First-principles data

We ran HSE06 ΔSCF on r²SCAN+rVV10 geometries on a C atom (bonded to 3 H and B; one of 2 alike) of intact adsorbed BMe3 on hydroxylated m-HfO2(-111) with terminal and bridging OH coverages of 2.3 and 2.3 nm⁻² (coverage 0.76 per nm²) (remark: not checked against measurements) and found that its core-level C 1s binding-energy shift (relative to C bonded to 3 H and B in gaseous BMe3) is -1.97 eV.
We ran r²SCAN ΔSCF on r²SCAN+rVV10 geometries on a C atom (in C4H12NSi; bonded to 3 H and C; one of 2 alike) of reacted SiH2(NEt2)2 (split into C4H12NSi (on O) and C4H10N (on Si)) on surface of dried amorphous SiO2, with exposed Si atoms under strain and 1.4 free OH per square nanometre (coverage 0.69 per nm²) (remark: not checked against measurements; one small patch, and a learned potential made the glass; the surface is metastable, as it has a lower form; other products may be lower) and found that its core-level C 1s binding-energy shift (relative to C bonded to 3 H and C in gaseous SiH2(NEt2)2) is 0.29 eV.